DFT results

tetragonal ErAu$_{2}$ (space group I4/mmm)
functional: r2SCAN
field gradient Vzz (Au): -12.6 ×10²¹ V/m²
field gradient's asymmetry (Au): 0.00
quadrupole coupling size (Au): 167 MHz
highest NQR line (Au): 83.4 MHz

Ti2VIr (space group Ama2)
functional: r2SCAN
field gradient Vzz (Ir): -3.82 ×10²¹ V/m²
field gradient's asymmetry (Ir): 0.49

tetragonal Ca$_{2}$IrInN (space group P4/mmm)
functional: r2SCAN
field gradient Vzz (Ir): -38.9 ×10²¹ V/m²
field gradient's asymmetry (Ir): 0.00

monoclinic Hf$_{3}$Au$_{2}$Zn$_{4}$ (space group C2/m)
functional: r2SCAN
field gradient Vzz (Au): 22.8 ×10²¹ V/m²
field gradient's asymmetry (Au): 0.09
quadrupole coupling size (Au): 301 MHz
highest NQR line (Au): 151 MHz

monoclinic PtAuSn$_{6}$ (space group C2/m)
functional: r2SCAN
field gradient Vzz (Pt): 6.35 ×10²¹ V/m²
field gradient's asymmetry (Pt): 0.14
field gradient Vzz (Au): 6.62 ×10²¹ V/m²
field gradient's asymmetry (Au): 0.26
quadrupole coupling size (Au): 87.6 MHz
highest NQR line (Au): 44.3 MHz

cubic LaYPt$_{4}$ (space group F$\bar{4}$3m)
functional: r2SCAN
field gradient Vzz (Pt): -23.5 ×10²¹ V/m²
field gradient's asymmetry (Pt): 0.00

hexagonal Tl$_{3}$OsF$_{8}$ (space group P6$_{3}$mc)
functional: r2SCAN
field gradient Vzz (Os): 3.72 ×10²¹ V/m²
field gradient's asymmetry (Os): 0.00
quadrupole coupling size (Os): 77.5 MHz
highest NQR line (Os): 38.7 MHz

hexagonal Mg$_{3}$PtIn$_{3}$Ge$_{2}$ (space group P$\bar{6}$2m)
functional: r2SCAN
field gradient Vzz (Pt): 12.8 ×10²¹ V/m²
field gradient's asymmetry (Pt): 0.00

orthorhombic GdOs$_{2}$B$_{2}$ (space group Fddd)
functional: r2SCAN
field gradient Vzz (Os): 32.1 ×10²¹ V/m²
field gradient's asymmetry (Os): 0.65

tetragonal CrMnPt$_{14}$ (space group P4/mmm)
functional: r2SCAN
field gradient Vzz (Cr): 0.71 ×10²¹ V/m²
quadrupole coupling size (Cr): 2.58 MHz
highest NQR line (Cr): 1.29 MHz

thiospinel iron chromium sulfide
functional: r2SCAN
field gradient Vzz (S): 1.08 ×10²¹ V/m²
field gradient's asymmetry (S): 0.29
quadrupole coupling size (S): 1.81 MHz
highest NQR line (S): 0.918 MHz

orthorhombic Ta$_{3}$IrN (space group Cmcm)
functional: r2SCAN
field gradient Vzz (Ir): 32.6 ×10²¹ V/m²
field gradient's asymmetry (Ir): 0.42
quadrupole coupling size (Ir): 643 MHz
highest NQR line (Ir): 330 MHz